GaB2N2P (space group Amm2, No. 38), keeping the AlB2N2P lattice | r2SCAN+rVV10 (remark: doubtful) | hole effective mass m_h* harmonically averaged over directions 0.701 m₀